Compound & Symmetry & Theory & Result \\
\hline
Sr$_{3}$WN$_{3}$ & Cmcm, no. 63 & r²SCAN & worst-axis resistivity scaling figure of merit ρ$_{0}$ × λ 74.2 ×10⁻¹⁶ Ω m²; spin polarization P of the electric current 10 % \\
Cs$_{2}$TiF$_{5}$ & Pmmm, no. 47 & r2SCAN+U & computed smallest direct gap 2.03 eV \\
C$_{8}$H$_{15}$NO$_{6}$ & P1, no. 1 & r2SCAN+rVV10 & mean Bader effective charge Q$_{B}$ of C 0.69 e; mean Bader effective charge Q$_{B}$ of H 0.21 e; mean Bader effective charge Q$_{B}$ of O -1.24 e; mean Bader effective charge Q$_{B}$ of N -1.15 e \\
C$_{12}$H$_{36}$I$_{4}$O$_{6}$S$_{6}$Zn & R-3, no. 148 & r2SCAN+rVV10 & computed smallest direct gap 2.10 eV; computed band gap including spin-orbit coupling 2.00 eV \\